## KMgBiH6 (P3m1, trigonal)
r²SCAN results
ρ_calc: 3.195 g/cc
average nearest-neighbor distance ⟨dNN⟩: 1.914 Å
lattice constant a: 6.203 Å
cell parameter along the c axis: 4.344 Å
⟨d⟩ from the Bi site to its 6 NNs: 2.551 Å

## HfSiO4 (C2), at 3 GPa
LDA results
ρ_calc: 5.523 g/cc
average nearest-neighbor distance ⟨dNN⟩: 1.693 Å
⟨d⟩ from the Hf site to its 4 NNs: 1.987 Å
observed: HfSiO4 (hafnon, zircon type, I41/amd) at ambient pressure: density 6.976 g/cm³ (from X-ray cell)

## LiAsO2 (P4mm, tetragonal)
rev-vdW-DF2 results
ρ_calc: 3.874 g/cc
average nearest-neighbor distance ⟨dNN⟩: 1.927 Å
lattice constant a: 3.648 Å
cell parameter along the c axis: 3.668 Å
⟨d⟩ from the As site to its 4 NNs: 1.981 Å

## Al5Co2MnPtAu (Pm, monoclinic)
PBEsol results
ρ_calc: 8.938 g/cc
average nearest-neighbor distance ⟨dNN⟩: 2.504 Å
lattice constant a: 6.517 Å
cell length b: 2.823 Å
cell parameter along the c axis: 7.110 Å
β angle of the conventional unit cell: 96.38 deg

## Pb4FeTaO8 (Cmmm)
PBEsol results
ρ_calc: 9.892 g/cc
average nearest-neighbor distance ⟨dNN⟩: 2.130 Å
lattice constant a: 5.578 Å
cell length b: 12.87 Å
cell parameter along the c axis: 5.581 Å
⟨d⟩ from the Pb site to its 9 NNs: 2.742 Å

## NaLiBi2O6 (R3, rhombohedral)
PBEsol results
ρ_calc: 7.151 g/cc
average nearest-neighbor distance ⟨dNN⟩: 2.116 Å
lattice constant a: 5.530 Å
cell parameter along the c axis: 14.31 Å
⟨d⟩ from the Na site to its 3 NNs: 2.226 Å

## GeTiO4 (F-43m, cubic)
PBEsol results
ρ_calc: 2.224 g/cc
lattice constant a: 8.198 Å
⟨d⟩ from the Ti site to its 4 NNs: 1.796 Å

## AlInP2 (P4/mmm, tetragonal)
r²SCAN results
ρ_calc: 4.548 g/cc
average nearest-neighbor distance ⟨dNN⟩: 2.645 Å
lattice constant a: 3.749 Å
cell parameter along the c axis: 5.291 Å
⟨d⟩ from the Al site to its 6 NNs: 2.649 Å